Q: What does DFT-PBE give for ZrTi7N4 in Amm2 (-2% uniaxial strain along [001])?
A: The lowest optical phonon frequency at Γ (imaginary shown as negative) is 71.93 cm^-1.

Task: estimate the DFT-PBEsol result for Li4SiGeO6 in Cm (uniaxial strain ∥ [001]: -1.2%).
Answer: volume per atom 10.2 Å3/atom

Q: What does hybrid DFT (HSE06) give for InSc4N5 in I4/m?
A: The computed lowest direct band-gap energy E_dir is 2.560 eV.

Task: estimate the DFT-PBE result for titanium monosilicide in Cmmm.
Answer: N(E) within ~0.2 eV of E_F 0.568 states/eV per atom

Q: What does WC give for Pb2HfTiO6 in P4mm?
A: The hole conductivity effective mass (directional harmonic mean) is 0.531 m₀.

Task: estimate the DFT-PBEsol result for rutile hafnium dioxide (uniaxial strain ∥ [100]: -3%).
Answer: total energy per atom referenced to zero strain 4.765 meV per atom and uniaxial stress σ (positive in tension) -3.924 GPa

Q: What does DFT-PBEsol give for Al5P3As2 in R3m (remark: doubtful: it includes the strain energy of another functional's geometry)?
A: The formation enthalpy is -0.51 eV per atom.

Q: What does DFT-PBEsol give for ScYN2 in P4/mmm (at the lattice parameters of ScInN2) (remark: doubtful)?
A: The elastic stiffness c44 is 145.0 GPa, the Poisson's ratio (Voigt–Reuss–Hill average) is 0.228, the speed of sound (longitudinal, polycrystalline) is 9.115 km s⁻¹, the aggregate shear-wave velocity V_S is 5.409 km s⁻¹ and the Debye temperature Θ_D from the average sound velocity is 780.3 K.

Task: estimate the PET-OMAD-S+D3(BJ) (machine-learned potential) result for Na6AsPS4Se4 in P1 (+0.5% biaxial strain parallel to (001)).
Answer: total energy per atom referenced to zero strain 0.188 meV per atom and mean in-plane normal stress in the tension-positive convention 0.266 GPa

Task: estimate the PET-MAD-S 1.6 (machine-learned potential) result for ScTaB2 in Pmn2_1 (uniaxial strain ∥ [010]: +1.5%).
Answer: total energy per atom referenced to zero strain 2.666 meV per atom and uniaxial stress σ (positive in tension) 4.695 GPa

Task: estimate the DFT-PBEsol result for ZrTiV2Co4Si4 in Pm (-1% biaxial strain in the (001) plane).
Answer: N(E) within ~0.4 eV of E_F 0.806 states/eV per atom

Q: What does MACE-MPA-0 (machine-learned potential) give for BeHgZn2Te4 in Pm (+3% biaxial strain parallel to (001))?
A: The total energy per atom referenced to zero strain is 12.97 meV per atom and the mean in-plane normal stress in the tension-positive convention is 2.279 GPa.

Q: What does DFT-PBE give for Cr6Mn16Ge6Si in Fm-3m?
A: The lattice parameter a is 11.59 angstrom.

Q: What does DFT (r2SCAN) give for Si2GeSn in R3m?
A: The lattice parameter a is 4.089 angstrom, the cell parameter along the c axis is 20.08 angstrom, the density is 4.240 g/cm³, the mean distance to the closest neighbouring atom is 2.456 angstrom, the minimum first-shell coordination distance d_min of Si is 2.402 angstrom and the longest Si–X distance (X = first-shell neighbor) is 2.600 angstrom.

Q: What does PBE+D3(BJ) give for WSeTe in P6_3mc (-1.5% biaxial strain parallel to (0001))?
A: The static k value is 16.0.

Task: estimate the DFT-PBEsol result for BeO in P42/mnm (+2% biaxial strain in the (001) plane).
Answer: lowest optical phonon frequency at Γ (imaginary shown as negative) 189.8 cm^-1 and ⟨ε_∞⟩ 3.048
In experiments on unstrained BeO (P63mc), the electronic permittivity is 2.9 (square of refractive index).

Task: estimate the DFT (LDA) result for PtNi3Al4 in P4/mmm (+1.6% biaxial strain parallel to (001)).
Answer: total DOS at the Fermi energy 0.398 states/eV per atom

Task: estimate the DFT-PBEsol result for europium hexaboride in Pm-3m (remark: doubtful).
Answer: N(E) within ~0.2 eV of E_F 0.361 states/eV per atom and spin polarization around the Fermi energy 85.86 %

Q: What does DFT (r2SCAN) give for MgZnO2 in Cmmm (remark: without LO-TO splitting)?
A: The maximum zone-center phonon frequency (no LO-TO splitting) is 602 cm^-1.

Task: estimate the DFT-PBE result for LaB3O6 in C2 (remark: without LO-TO splitting).
Answer: maximum zone-center phonon frequency (no LO-TO splitting) 1412 cm^-1

Task: estimate the PBEsol+U result for titanium orthosilicate in Cmmm.
Answer: computed energy gap 1.38 eV

Task: estimate the Stillinger-Weber (force field) result for Cd3Zn3SSe5 in P3m1.
Answer: lowest optical phonon frequency at Γ (imaginary shown as negative) 34.75 cm^-1

Q: What does SevenNet-l3i5 (machine-learned potential) give for Ni4Cd3Si3 in Pm (+0.8% biaxial strain parallel to (100))?
A: The volume per atom is 15.2 Å3/atom.

Q: What does DFT-PBE give for RbCuTe in P4/nmm?
A: The lattice parameter a is 4.722 angstrom, the cell parameter along the c axis is 8.150 angstrom, the density is 5.056 g/cm³, the mean distance to the closest neighbouring atom is 3.027 angstrom, the minimum first-shell coordination distance d_min of Cu is 2.754 angstrom and the longest Cu–X distance (X = first-shell neighbor) is 2.754 angstrom.